Within LAK ΔSCF on r2SCAN geometries, a Si atom (bonded to 4 O at 1.60 to 1.65 Å; 3.3 Å into the amorphous SiO2 from the electrode's outer plane) in a stack of amorphous SiO2 between W(110) electrodes with 1.8 more O per nm² (remark: atoms' shifts narrowly missed their lab check; one small model of the interface; the stack has a lower, rebuilt form; the oxide's binding energies are probably too high) is found to have a core-level Si 2p binding energy (from the Fermi level, calibrated to one measured line) of 103.27 eV.
Within HSE06 ΔSCF, the mean line of the regular Si atoms inside the 4H-SiC in a stack of SiO2 on 4H-SiC(11-20) (remark: one small model of the interface) is found to have a core-level Si 2p binding energy (from the valence band maximum of 4H-SiC, calibrated to one measured line) of 99.23 eV.
Within PBEsol ΔSCF on HSE06 geometries, the mean line of the regular Si atoms inside the amorphous SiO2 on the channel's upper face in a stack of HfO2/SiO2/Si(110) (remark: one small model of the interface; includes this model's interface dipole) is found to have a core-level Si 2p binding energy (from the valence band maximum of Si, calibrated to one measured line) of 102.64 eV.
The mean line of the regular Si atoms inside the amorphous SiO2 in a stack of orthorhombic Hf0.5Zr0.5O2(100) on amorphous SiO2 was studied in r2SCAN ΔSCF on HSE06 geometries (remark: one small model of the interface; the alloy is an ordered stand-in), where its core-level Si 2p binding energy (from the valence band maximum of orthorhombic Hf0.5Zr0.5O2, calibrated to one measured line) equals 100.80 eV.